Calculated properties

Task: estimate the PET-OMAD-S (machine-learned potential) result for MoRh6Sn (space group P4/mmm).
Answer: bulk modulus 245 GPa